Computed values

ordered In<sub>0.5</sub>Ga<sub>0.5</sub>As<sub>0.5</sub>Sb<sub>0.5</sub> [P1], neutral As-on-Ga antisite defect (next to 3 As and 1 Sb), 32-site supercell by HSE06 hybrid DFT => calculated max. energy gap near E<sub>F</sub> 0.814 eV, calculated energy of the lowest unoccupied state relative to the highest occupied state 0.814 eV
Hf2TiSe2Te4 [C2/m], sheet, 1 layer by r²SCAN+D3(BJ) => D(E) averaged from about 0.2 eV below to about 0.2 eV above E<sub>F</sub> 0.202 states/eV per atom
AlMg<sub>5</sub>Pt<sub>6</sub> [Immm], Au atom occupying a Pt lattice site (13-fold site), substitution level 1/12 by r2SCAN meta-GGA => D(E) averaged from about 0.4 eV below to about 0.4 eV above E<sub>F</sub> 0.210 states/eV per atom
ordered GaAs<sub>0.6</sub>Sb<sub>0.4</sub> [I-4m2] by SevenNet-l3i5 (machine-learned potential) => mean atomic volume 26.0 Å^3/atom